First-principles data

According to r²SCAN-D4//ωB97X-D3(BJ), gaseous CoCl2(OMe2) (name: dichloro(dimethyl ether)cobalt) (remark: not checked against measurements) has a vertical ionization potential of 8.76 eV, an adiabatic ionisation potential (AIP) of 8.33 eV, a vertical electron affinity of 1.52 eV and an adiabatic electron affinity for forming the anion as weakly bound fragments of 1.93 eV.

According to CCSD(T)//ωB97X-D3(BJ), gaseous TiF3(OH) (name: trifluoro(hydroxo)titanium) (remark: not checked against measurements) has a vertical ionization potential of 13.19 eV, an adiabatic ionisation potential (AIP) of 12.16 eV, a vertical electron affinity of 0.29 eV and an adiabatic electron affinity (EA_a) of 1.25 eV.

At the r²SCAN-D4//ωB97X-D3(BJ) level, gaseous LaHEt2 (name: diethylhydridolanthanum) (remark: not checked against measurements) shows a vertical ionization potential of 7.36 eV, an IE_ad (rearranged cation structure) of 6.73 eV, a vertical electron affinity of 0.25 eV, an adiabatic electron affinity (EA_a) of 0.46 eV and a VDE of the anion of 0.65 eV.

At the B2GP-PLYP-D3(BJ)//ωB97X-D3(BJ) level, gaseous WHCl5 (name: pentachlorohydridotungsten) (remark: not checked against measurements; an electronic state is unsure) shows a vertical ionization potential of 10.64 eV.

According to r²SCAN-D4//ωB97X-D3(BJ), gaseous IrHF2 (name: difluorohydridoiridium) (remark: not checked against measurements) has a vertical ionization potential of 10.25 eV, an adiabatic ionisation potential (AIP) of 10.20 eV, a vertical electron affinity of 1.86 eV, an adiabatic electron affinity (EA_a) of 2.20 eV and a VDE of the anion of 2.50 eV.

According to CCSD(T)//ωB97X-D3(BJ), gaseous B(GeH3)Cl2 (name: dichloro(germyl)borane) (remark: not checked against measurements) has a vertical ionization potential of 10.53 eV, an adiabatic ionisation potential (AIP) of 9.62 eV, a vertical electron affinity of 0.29 eV, an adiabatic electron affinity (EA_a) of 0.74 eV and a VDE of the anion of 1.39 eV.

At the r²SCAN-D4//ωB97X-D3(BJ) level, gaseous ZnMePh (name: methyl(phenyl)zinc) (remark: not checked against measurements) shows a vertical ionization potential of 8.68 eV and an adiabatic ionisation potential (AIP) of 8.30 eV.

At the B2GP-PLYP-D3(BJ)//ωB97X-D3(BJ) level, gaseous InFI2 (name: fluorodiiodoindium) (remark: not checked against measurements) shows a vertical ionization potential of 9.99 eV, an adiabatic ionisation potential (AIP) of 9.70 eV and an adiabatic electron affinity (EA_a) of 2.38 eV.

According to PBE0-D3(BJ)//ωB97X-D3(BJ), gaseous SbF5 (name: antimony pentafluoride) (remark: not checked against measurements) has a vertical ionization potential of 14.76 eV, an adiabatic ionisation potential (AIP) of 13.75 eV, a vertical electron affinity of 1.80 eV, an adiabatic electron affinity (EA_a) of 3.25 eV and a VDE of the anion of 4.66 eV.

According to r²SCAN-D4//ωB97X-D3(BJ), gaseous ZnCl2(AsH3) (name: (arsine)dichlorozinc) (remark: not checked against measurements) has a vertical ionization potential of 9.77 eV, a vertical electron affinity of 0.27 eV, an adiabatic electron affinity (EA_a) of 0.99 eV and a VDE of the anion of 2.39 eV.

At the ωB97M-V//ωB97X-D3(BJ) level, gaseous W(NH3) (name: amminetungsten) (remark: not checked against measurements) shows a vertical ionization potential of 6.08 eV, an adiabatic ionisation potential (AIP) of 6.09 eV, an adiabatic electron affinity for forming the anion as weakly bound fragments of 0.11 eV and a vertical detachment energy of the anion (weakly bound fragments) of 1.31 eV.

At the PBE0-D3(BJ)//ωB97X-D3(BJ) level, gaseous CHF2CHF2 (name: 1,1,2,2-tetrafluoroethane) shows a vertical ionization potential of 12.46 eV and an adiabatic ionisation potential (AIP) of 11.25 eV.

According to ωB97M-V//ωB97X-D3(BJ), gaseous TaOI2 (name: diiodooxotantalum) (remark: not checked against measurements) has a vertical ionization potential of 8.64 eV and an adiabatic ionisation potential (AIP) of 8.32 eV.

At the ωB97M-V//ωB97X-D3(BJ) level, gaseous WO(OMe) (name: methoxooxotungsten) (remark: not checked against measurements) shows a vertical ionization potential of 8.52 eV and a vertical electron affinity of 1.44 eV.

At the r²SCAN-D4//ωB97X-D3(BJ) level, gaseous MoCpH(CO) (name: carbonyl(cyclopentadienyl)hydridomolybdenum) (remark: not checked against measurements) shows a vertical ionization potential of 6.84 eV, an adiabatic ionisation potential (AIP) of 6.72 eV and a vertical electron affinity of 1.09 eV.

At the PBE0-D3(BJ)//ωB97X-D3(BJ) level, gaseous InF3(NHMe2) (name: (dimethylamine)trifluoroindium) (remark: not checked against measurements) shows a vertical ionization potential of 11.33 eV, an adiabatic ionisation energy (cation relaxes to weakly associated fragments) of 9.01 eV, an adiabatic electron affinity (EA_a) of 1.22 eV and a VDE of the anion of 2.50 eV.

At the ωB97M-V//ωB97X-D3(BJ) level, gaseous BaMe (name: methylbarium) (remark: not checked against measurements) shows a vertical ionization potential of 4.57 eV, an adiabatic ionisation potential (AIP) of 4.54 eV, a vertical electron affinity of 0.77 eV, an adiabatic electron affinity (EA_a) of 0.80 eV and a VDE of the anion of 0.79 eV.

At the B2GP-PLYP-D3(BJ)//ωB97X-D3(BJ) level, gaseous AlMe(NH2) (name: amido(methyl)aluminium) (remark: not checked against measurements) shows a vertical ionization potential of 7.27 eV, an adiabatic ionisation potential (AIP) of 6.36 eV, a vertical electron affinity of 0.56 eV, an adiabatic electron affinity (EA_a) of 0.85 eV and a VDE of the anion of 1.08 eV.

According to ωB97M-V//ωB97X-D3(BJ), gaseous VH4 (name: vanadium tetrahydride) (remark: not checked against measurements) has a vertical ionization potential of 9.45 eV, an IE_ad (rearranged cation structure) of 6.44 eV, a vertical electron affinity of 2.24 eV, an adiabatic electron affinity (EA_a) of 2.55 eV and a VDE of the anion of 2.83 eV.

At the B2GP-PLYP-D3(BJ)//ωB97X-D3(BJ) level, gaseous PtOF2 (name: difluorooxoplatinum) (remark: not checked against measurements) shows a vertical ionization potential of 11.72 eV, an adiabatic ionisation potential (AIP) of 10.82 eV, a vertical electron affinity of 3.31 eV, an adiabatic electron affinity (EA_a) of 3.85 eV and a VDE of the anion of 4.34 eV.

According to PBE0-D3(BJ)//ωB97X-D3(BJ), gaseous Ni(OH)2 (name: dihydroxonickel) (remark: not checked against measurements) has a vertical ionization potential of 10.25 eV, an adiabatic ionisation potential (AIP) of 9.98 eV, a vertical electron affinity of 1.30 eV, an adiabatic electron affinity (EA_a) of 1.53 eV and a VDE of the anion of 1.74 eV.

According to B2GP-PLYP-D3(BJ)//ωB97X-D3(BJ), gaseous Au(OH) (name: hydroxogold) (remark: not checked against measurements) has a vertical ionization potential of 10.09 eV, an adiabatic ionisation potential (AIP) of 10.04 eV, a vertical electron affinity of 1.53 eV, an adiabatic electron affinity (EA_a) of 1.63 eV and a VDE of the anion of 1.84 eV.

At the B2GP-PLYP-D3(BJ)//ωB97X-D3(BJ) level, gaseous AlCl(OSiMe3) (name: chloro(trimethylsiloxo)aluminium) (remark: not checked against measurements) shows a vertical ionization potential of 8.39 eV, an IE_ad (rearranged cation structure) of 6.80 eV, a vertical electron affinity of 1.41 eV, an adiabatic electron affinity (EA_a) of 1.97 eV and a VDE of the anion of 2.54 eV.

According to B2GP-PLYP-D3(BJ)//ωB97X-D3(BJ), gaseous IrCl(PF3) (name: chloro(trifluorophosphine)iridium) (remark: not checked against measurements; not a one-electron transition, so may not be a spectrum's first strong band) has a vertical ionization potential of 9.80 eV.